DFT results

When NaV4O9 [Pc] is calculated with r²SCAN+U, the volume is 12.0 Å³/atom.